Within r²SCAN+rVV10, the (100) facet of GaPdMg (#107) (8.1 Å thick) (remark: doubtful: it includes the strain energy of another functional's geometry) is found to have a surface energy γ of 1.52 J m⁻².

Within MACE-MPA-0 (machine-learned potential), the (110) surface of Li2CdSb (Fm-3m) (7.1 Å film) is found to have a surface energy γ of 0.41 J m⁻².

The (11-20) facet of PdTe (#160) (11.0 Å thick) was studied in SevenNet-l3i5 (machine-learned potential), where its surface energy γ equals 0.28 J m⁻².

The (001) facet of CuSrO4 (#2) (12.2 Å thick) was studied in LDA+U (remark: doubtful: it includes the strain energy of another functional's geometry), where its surface energy γ equals 0.90 J m⁻².

The (110) facet of Fe2Sc3Mg (#123) (6.6 Å thick) was studied in GGA-PBEsol, where its surface energy γ equals 1.63 J m⁻².

Within LDA, the (010) facet of MoNb2HfC4 (#12) (7.9 Å thick) (remark: doubtful: it includes the strain energy of another functional's geometry) is found to have a surface energy γ of 3.39 J m⁻².

Within HSE06, the (110) surface of YScCu (I4mm) (14.1 Å film) (remark: doubtful: it includes the strain energy of another functional's geometry) is found to have a surface energy γ of 1.09 J m⁻².

The (10-10) facet of beta-Ca3N2 (3.5 Å thick) was studied in HSE06, where its surface energy γ equals 0.71 J m⁻².